First-principles data

compound & symmetry & functional & remark & result \\
\hline
NaSr2RbCl6 & No. 146 & DFT-PBEsol & - & calculated smallest direct gap 5.218 eV \\
InAl2As3 & No. 44 & DFT-r2SCAN & without LO-TO splitting & highest Γ-point phonon frequency 356 1/cm \\